Simulation summary

Calculations on TbCuPb [P63mc] with DFT-r2SCAN yield a ⟨V_Bader⟩(Tb) of 18.3 Å3, a ⟨V_Bader⟩(Cu) of 18.3 Å3 and a ⟨V_Bader⟩(Pb) of 30.6 Å3.